DFT results

* Ba4Rh2AuZn(11-20) [P-6m2], 6.8 Å thin film: PBEsol work function 2.7 eV
* Y3IrAu2In3(10-10) [P-62m], 13.2 Å thin film: r2SCAN work function 3.4 eV
* YScSe2(11-20) [R3m], 9.6 Å thin film: HSE06 work function 3.1 eV
* MgMnP [P4/nmm], (100) surface, 3.7 Å film: r2SCAN+SOC work function 4.0 eV
* La5In3(1 0 1) [I4/mcm], 13.8 Å thin film: BLYP work function 2.1 eV
* Fe2Ir(0 0 1) [C2/m], 5.8 Å thin film: PBEsol work function 5.2 eV
* RuCoCu2 [P4/mmm], (110) surface, 3.5 Å film: PBEsol work function 4.8 eV
* VNi2Zn(1 1 0) [P4/mmm], 5.4 Å thin film: LDA work function 4.8 eV
* NbRhAu(1 1 0) [I4mm], 11.9 Å thin film: MGGAC work function 4.9 eV
* Sc4ZrNi5(1 1 0) [P4/mmm], 6.6 Å thin film: r2SCAN work function 3.6 eV
* TiTa2WN4(11-20) [P3m1], 7.2 Å thin film: r2SCAN+D3(BJ)+SOC work function 4.5 eV
* Ca3La4, (101) film, about 11 Å thick ({771} on the underlying cubic axes), with Ba for the outermost Ca: PBEsol work function 2.7 eV
* β-TiCu4(1 0 0), 8.9 Å thin film: vdW-DF3-opt1 work function 4.5 eV
* Ti2TaMn3(1 1 0) [P4/mmm], 8.4 Å thin film: WC (remark: doubtful) work function 4.2 eV
* BaPdGe2 [R-3m], (11-20) surface, 12.8 Å film: HSE06 work function 3.4 eV
* Ta2Mo2CN(10-10) [P-3m1], 13.4 Å thin film: optB88-vdW work function 3.8 eV